Calculations on monoclinic Ca8Ni3Pb (Pm, no. 6) with SCAN+rVV10 yield a density of states N(E) averaged over approximately EF ± 0.4 eV of 0.825 states/eV per atom.

Calculations on Sc2BiSb (P-6m2) with r²SCAN-L yield a density of states N(E) averaged over approximately EF ± 0.4 eV of 0.245 states/eV per atom.

With HSEsol, we obtain for La2Cu2S5 (P42/m) a density of states N(E) averaged over approximately EF ± 0.4 eV of 0.256 states/eV per atom.

With AM05, we obtain for orthorhombic MoPdSi (Pnma, no. 62) a density of states N(E) averaged over approximately EF ± 0.4 eV of 0.735 states/eV per atom.

Calculations on triclinic As2BiLa4Te (P-1, no. 2) with r²SCAN yield a density of states N(E) averaged over approximately EF ± 0.4 eV of 0.315 states/eV per atom and an energy per atom referenced to the P2/m atomic arrangement of 33.41 meV/atom.

Calculations on monoclinic Al4CoNb2 (Cm, no. 8) (ferromagnetic order) with r²SCAN yield a density of states N(E) averaged over approximately EF ± 0.4 eV of 0.415 states/eV per atom, a degree of spin polarisation around EF of -12.04 % and a largest local spin magnetic moment μ_spin of 1.496 Bohr magnetons.

With r²SCAN, we obtain for tetragonal Bi3Ca7O2 (I4/mmm, no. 139) ((001)-plane biaxial strain: +1.6%) a density of states N(E) averaged over approximately EF ± 0.4 eV of 0.421 states/eV per atom, a ΔE vs. the undeformed cell of 2.702 meV/atom and an average in-plane stress (tensile positive) of 1.005 GPa.

Calculations on rhombohedral Ru7V6 (R-3m, no. 166) (+0.75% uniaxial deformation along [0001]) with GGA-PBEsol yield a density of states N(E) averaged over approximately EF ± 0.4 eV of 1.058 states/eV per atom, a ΔE vs. the undeformed cell of 0.533 meV/atom and a uniaxial stress (+ tensile, − compressive) of 2.302 GPa.

Calculations on tetragonal Al10Cu2MoW3 (P4/mmm, no. 123) ((001) biaxial strain, ε∥ = +1%, ε⊥ = 0) with TM (remark: doubtful: the average over energy may be far from the value at the Fermi level itself, and can even change the other way) yield a density of states N(E) averaged over approximately EF ± 0.4 eV of 0.170 states/eV per atom.

Calculations on HgInGa4S8 (P-42m) with BEEF-vdW yield a density of states N(E) averaged over approximately EF ± 0.4 eV of 0.181 states/eV per atom.

With GGA-PBEsol, we obtain for cubic GeRu2Si3 (Pn-3m, no. 224) (using the Co2Si3Ge cell parameters) a density of states N(E) averaged over approximately EF ± 0.4 eV of 0.524 states/eV per atom.

Calculations on orthorhombic HfRh3Ta2Zn6 (Cmm2, no. 35) with GGA-PBEsol yield a density of states N(E) averaged over approximately EF ± 0.4 eV of 0.499 states/eV per atom.